First-principles data

| compound | space group | case | functional | remark | distance from the Au atom to its nearest neighbour, N (charge +3) [Å] | distance from the Au atom to its nearest neighbour, N (charge +1) [Å] |
|---|---|---|---|---|---|---|
| yttrium aluminum nitride (YAl3N4) | Cm, monoclinic | interstitial gold, an ordered alloy | DFT-HSE06 | this charge state isn't settled | 2.02 | 1.95 |